## aqueous conversion of [Cu(C2H3O2)3(H2O)2]⁻ (square pyramidal, doublet, ligand bound by 3 carboxyl O) to [Cu(C2H3O2)3(H2O)]⁻ (square pyramidal, doublet, ligand bound by 4 carboxyl O), balanced by liquid water; ligand, in any protonation state: acetate
LC-ωPBE-D3(BJ)/SMD//B3LYP-D4 with no outer waters results
remark: not checked against measurements
standard Gibbs energy change at 25 °C: -5.5 kJ/mol

## the aqueous conversion of [TiF(OH)3(H2O)2]⁻ (distorted octahedral, doublet) to [TiF(OH)3]⁻ (tetrahedral, doublet), balanced by liquid water
LC-ωPBE-D3(BJ)/SMD//B3LYP-D4 with no outer waters results
remark: not checked against measurements
standard Gibbs energy change at 25 °C: -4.6 kJ/mol